Formula & Symmetry & Case & Functional & Volume [Å³ per atom] \\
\hline
ordered Sn$_{0.5}$Ge$_{0.5}$O$_2$ & Cmmm, orthorhombic & -1.5% biaxial strain in the (010) plane & PBE & 11 \\